HgMg2STe2 (space group P3m1) / DFT (r2SCAN) / computed smallest direct gap 1.068 eV
zinc-blende gallium mononitride, under biaxial strain of -1.2% in the (001) plane / HSE06@PBE / computed smallest direct gap 3.072 eV [experimental value: unstrained GaN (zincblende, F-43m): band gap = 3.3 eV (0 K)]
As6B5Ga (space group Pmm2) / HSE06@PBE / computed smallest direct gap 1.147 eV
Al2Ga3InN6 (space group P3m1), -2.25% biaxial strain parallel to (0001), zero out-of-plane strain / HSE06@PBE / computed smallest direct gap 2.215 eV